Computed values

rubidium lithium scandium chloride (Rb2LiScCl6) (space group Fm-3m, cubic) by r²SCAN+rVV10 with independent particles and HSE06's gap, at long wavelengths -> long-wavelength birefringence in the independent-particle approximation 0.000, independent-particle refractive index in the long-wavelength limit 1.73
As2 I2 Sn1 Te3 (space group R-3m, rhombohedral) by r²SCAN+rVV10 with independent particles and HSE06's gap, at long wavelengths -> long-wavelength birefringence in the independent-particle approximation 0.762, independent-particle refractive index in the long-wavelength limit 4.93
tetragonal ZrOS (space group P4/nmm) by r²SCAN with independent particles and r²SCAN's gap, at long wavelengths -> long-wavelength birefringence in the independent-particle approximation 0.054, independent-particle refractive index in the long-wavelength limit 3.05
Br1 Cl4 Rb1 (space group C2/m, monoclinic) by r²SCAN+rVV10 with independent particles and HSE06's gap, at long wavelengths -> long-wavelength birefringence in the independent-particle approximation 0.645, independent-particle refractive index in the long-wavelength limit 1.93
HfZrO2Se2 (space group R3) by r²SCAN with independent particles and HSE06's gap, at long wavelengths -> long-wavelength birefringence in the independent-particle approximation 0.001, independent-particle refractive index in the long-wavelength limit 2.72
potassium indium selenide (K3In5Se8) (space group P422, tetragonal) by r²SCAN+rVV10 with independent particles and HSE06's gap, at long wavelengths -> long-wavelength birefringence in the independent-particle approximation 0.181, independent-particle refractive index in the long-wavelength limit 2.54
B2 Na3 Nb3 O12 (space group P-62m, hexagonal) by r²SCAN with independent particles and HSE06's gap, at long wavelengths -> long-wavelength birefringence in the independent-particle approximation 0.069, independent-particle refractive index in the long-wavelength limit 1.98
Ba3 Ge2 O4 Te3 (space group R3m, rhombohedral) by r²SCAN with independent particles and HSE06's gap, at long wavelengths -> long-wavelength birefringence in the independent-particle approximation 0.246, independent-particle refractive index in the long-wavelength limit 2.14
sodium niobium telluride (NaNbTe2) (space group P6_3/mmc, hexagonal) by r²SCAN+rVV10 with independent particles and G0W0's gap, at long wavelengths -> long-wavelength birefringence in the independent-particle approximation 0.817, independent-particle refractive index in the long-wavelength limit 3.59
niobium oxide (Nb2O5) (space group I4_1/amd, tetragonal) by r²SCAN with independent particles and HSE06's gap, at long wavelengths -> long-wavelength birefringence in the independent-particle approximation 0.174, independent-particle refractive index in the long-wavelength limit 2.27; vs measured: Nb2O5 (B, C2/c): refractive index 2.64 (at 632.8 nm)
K2NiF4-type Ba2SnO4 by r²SCAN+rVV10 with independent particles and HSE06's gap, at long wavelengths -> long-wavelength birefringence in the independent-particle approximation 0.040, independent-particle refractive index in the long-wavelength limit 1.95
F15 Hg8 O4 Sb3 (space group P-1, triclinic) by r²SCAN with independent particles and HSE06's gap, at long wavelengths -> long-wavelength birefringence in the independent-particle approximation 0.277, independent-particle refractive index in the long-wavelength limit 1.88
rubidium copper selenide (RbCuSe) (space group P6_3/mmc, hexagonal) by r²SCAN+rVV10 with independent particles and HSE06's gap, at long wavelengths -> long-wavelength birefringence in the independent-particle approximation 0.508, independent-particle refractive index in the long-wavelength limit 2.40
magnesium indium selenide (MgIn2Se4) (space group R-3m, rhombohedral) by r²SCAN+rVV10 with independent particles and HSE06's gap, at long wavelengths -> long-wavelength birefringence in the independent-particle approximation 0.219, independent-particle refractive index in the long-wavelength limit 2.54
Br1 S1 Sb1 (space group Pnma, orthorhombic) by r²SCAN+rVV10 with independent particles and r²SCAN+rVV10's gap, at long wavelengths -> long-wavelength birefringence in the independent-particle approximation 0.472, independent-particle refractive index in the long-wavelength limit 2.96
Hg1 O3 Te1 (space group Pnma, orthorhombic) by r²SCAN with independent particles and HSE06's gap, at long wavelengths -> long-wavelength birefringence in the independent-particle approximation 0.038, independent-particle refractive index in the long-wavelength limit 2.15
gallium oxide (GaO) (space group Imm2, orthorhombic) by r²SCAN+rVV10 with independent particles and HSE06's gap, at long wavelengths -> long-wavelength birefringence in the independent-particle approximation 0.174, independent-particle refractive index in the long-wavelength limit 1.97
lithium tantalum molybdenum oxide (LiTaMoO6) (space group Pbcn, orthorhombic) by r²SCAN with independent particles and G0W0's gap, at long wavelengths -> long-wavelength birefringence in the independent-particle approximation 0.194, independent-particle refractive index in the long-wavelength limit 2.23
Sb2SiS3F4 (space group C2) by r²SCAN+rVV10 with independent particles and HSE06's gap, at long wavelengths -> long-wavelength birefringence in the independent-particle approximation 0.231, independent-particle refractive index in the long-wavelength limit 2.04
AlSnO3 (space group P-31m) by r²SCAN+rVV10 with independent particles and G0W0's gap, at long wavelengths -> long-wavelength birefringence in the independent-particle approximation 0.124, independent-particle refractive index in the long-wavelength limit 1.83
ordered CaMgGe0.5Si0.5 (space group P4mm, tetragonal) by r²SCAN with independent particles and G0W0's gap, at long wavelengths -> long-wavelength birefringence in the independent-particle approximation 0.110, independent-particle refractive index in the long-wavelength limit 3.77
demicheleite-(Cl) (BiSCl) (space group Pnma, orthorhombic) by r²SCAN+rVV10 with independent particles and r²SCAN+rVV10's gap, at long wavelengths -> long-wavelength birefringence in the independent-particle approximation 0.310, independent-particle refractive index in the long-wavelength limit 2.85
As1 I1 Se1 (space group P2_1/c, monoclinic) by r²SCAN+rVV10 with independent particles and r²SCAN+rVV10's gap, at long wavelengths -> long-wavelength birefringence in the independent-particle approximation 0.629, independent-particle refractive index in the long-wavelength limit 3.22
vacancy-ordered double perovskite Cs2PtI6 by r²SCAN+rVV10 with independent particles and r²SCAN+rVV10's gap, at long wavelengths -> long-wavelength birefringence in the independent-particle approximation 0.000, independent-particle refractive index in the long-wavelength limit 2.56